Calculated properties

HISS+SOC predicts that a (10-10) surface slab of CaHgSn (about 8 Å thick, with Cd for the outermost Hg) has a work function of 4.13 eV. TASK predicts that the (010) facet of monoclinic Ca5MgS6 (C2/m) (17.7 Å film) has a theoretical electronic band gap of 3.63 eV. PBEsol+DMFT gives the (110) facet of tetragonal MgNiN (P4/mmm) (11.0 Å film) a maximum PM-phase persistent d-shell moment of 0.250 Bohr magnetons, a maximum instantaneous local moment of a d shell of 1.060 Bohr magnetons and a quasiparticle mass enhancement of 1.686. DFT-PBEsol gives As at the Hg position in stannite Cu2HgSnS4 (1 in 4) (remark: doubtful) a cell spin magnetic moment of 0.242 Bohr magnetons and a largest on-site spin moment of 0.032 Bohr magnetons. MS-B86bl gives the (100) surface of ScNiAlN (P4/nmm) (9.9 Å film) (remark: doubtful: it includes the strain energy of another functional's geometry) a surface energy γ of 1.62 J/m^2. DFT-HSE06 predicts that Co4CuPt3Ni6 (P1) has a density of states within about 0.4 eV of the Fermi energy of 0.302 states/eV per atom, a degree of spin polarisation around EF of -31.18 % and a largest on-site spin moment of 2.280 Bohr magnetons. DFT-r2SCAN gives tetragonal Pt4Ni4Ga (I4/mmm) a density of states within about 0.2 eV of the Fermi energy of 0.734 states/eV per atom, a degree of spin polarisation around EF of -53.76 % and a largest on-site spin moment of 0.773 Bohr magnetons. DFT-HSE06 gives V3BC (Cmcm) (remark: doubtful: it includes the strain energy of another functional's geometry) a mixing energy relative to V3C2 and V3B2 in the Cmcm structure of -168.1 meV/atom. DFT-HSE06 predicts that B substituting for Ge in Ge3P4 (P-43m) (1 in 24) (remark: doubtful: it includes the strain energy of another functional's geometry) has an energy of substitution of 1.09 eV. DFT-PBEsol gives Pr at the La position (4-fold site) in orthorhombic La4SbN2 (Cmcm) (12.5% Pr) an a of 3.976 angstrom, a unit-cell parameter b of 12.56 angstrom, a lattice parameter c of 12.96 angstrom, a mean dopant–neighbour distance over the 4 closest atoms of 2.683 angstrom and a relative change in volume per atom of -1.146 %. DFT-r2SCAN predicts that B at the N position (next to 6 Mo) in trigonal NbMo2CrN4 (P3m1) (1 in 16) has an energy of substitution of 0.37 eV. DFT-r2SCAN predicts that a neutral Pt vacancy defect in rhombohedral Hf2V3Pt (R-3m) (24-atom cell) has an average displacement of first-nearest-neighbor atoms away from the defect site of -0.021 angstrom and a maximum host-atom displacement of 0.112 angstrom.